Lu2S2ICl in P2/c by r2SCANh => computed direct gap E$_g$^dir 3.89 eV, theoretical density 4.87 g/cm3, energy above the convex hull of competing phases 4 meV per atom
Ru$_8$B$_7$P in Amm2 by r²SCAN => theoretical density 9.03 g/cm3, atomisation energy per atom 6.41 eV atom⁻¹, density of states at the Fermi level 0.296 per eV per atom